DFT results

| formula | space group | theory | result |
|---|---|---|---|
| Pd₅AgGe | P4/mmm | r2SCAN meta-GGA | average QTAIM atomic volume of Pd 16.7 Å3; average QTAIM atomic volume of Ag 15.5 Å3; average QTAIM atomic volume of Ge 12.1 Å3 |
| KZnBe₃F₉ | P6̄c2 | r2SCAN meta-GGA | average QTAIM atomic volume of K 20.6 Å3; average QTAIM atomic volume of Zn 8.4 Å3; average QTAIM atomic volume of Be 1.3 Å3; average QTAIM atomic volume of F 15.4 Å3 |
| NiPdAs₆ | C2/m | r2SCAN meta-GGA | average QTAIM atomic volume of Ni 12.2 Å3; average QTAIM atomic volume of Pd 17.7 Å3; average QTAIM atomic volume of As 20.5 Å3 |
| CuTa2O6 | C2/m | r2SCAN+U | average QTAIM atomic volume of Cu 10.0 Å3; average QTAIM atomic volume of Ta 9.5 Å3; average QTAIM atomic volume of O 13.2 Å3 |